Task: estimate the ωB97M-V//ωB97X-D3(BJ) result for dissociative electron capture by gaseous Ge(O)H to give GeH + O⁻ (remark: not checked against measurements).
Answer: thermodynamic threshold (T = 0 K) 2.95 eV

Task: estimate the ωB97M-V//ωB97X-D3(BJ) result for the gas-phase dissociative ionization e⁻ + CH2=CMeCOOMe → CH3C(CH2)C(O)OCH2⁺ + H + 2 e⁻ (parent molecule: methyl methacrylate).
Answer: thermodynamic threshold (T = 0 K) 11.20 eV

Task: estimate the CCSD(T)//ωB97X-D3(BJ) result for the gas-phase dissociative electron attachment e⁻ + GaMeBr → GaBr⁻ + CH3 (remark: not checked against measurements).
Answer: thermodynamic threshold (T = 0 K) 0.52 eV

Q: What does B2GP-PLYP-D3(BJ)//ωB97X-D3(BJ) give for the gas-phase dissociative ionization e⁻ + GaMe2(dmae) → GaMe2⁺ + dmae + 2 e⁻ (dmae: 2-dimethylaminoethoxo) (remark: not checked against measurements)?
A: The thermodynamic threshold (T = 0 K) is 10.80 eV.

Q: What does CCSD(T)//ωB97X-D3(BJ) give for the gas-phase ion-pair formation e⁻ + StBu → tBu⁺ + S⁻ + e⁻ (parent molecule: tert-butanethiyl radical) (remark: not checked against measurements)?
A: The thermodynamic threshold (T = 0 K) is 7.72 eV.

Task: estimate the PBE0-D3(BJ)//ωB97X-D3(BJ) result for dissociative electron capture by gaseous RuH2Cl2 to give RuHCl2 + H⁻ (remark: not checked against measurements).
Answer: thermodynamic threshold (T = 0 K) 1.76 eV

Task: estimate the r²SCAN-D4//ωB97X-D3(BJ) result for the gas-phase electron-impact dissociative ionization GaH(AsH3) + e⁻ → AsH3⁺ + GaH + 2e⁻ (remark: not checked against measurements).
Answer: thermodynamic threshold (T = 0 K) 9.96 eV

Q: What does B2GP-PLYP-D3(BJ)//ωB97X-D3(BJ) give for the ion-pair process e⁻ + MnI(CO)2 → [MnI(CO)]⁻ + [CO]⁺ + e⁻ (gas phase) (remark: not checked against measurements; spin-contaminated)?
A: The thermodynamic threshold (T = 0 K) is 13.58 eV.